Simulation summary

compound, symmetry, system, method, AMSET input static dielectric constant ε0, effective polar phonon energy [meV]
Bi2OSe2, C2/m, "temperature: 600, bands: hse06, carriers: electrons, doping: 19", phonons at Γ and the response to a field (r2SCAN+rVV10), 32.8, 25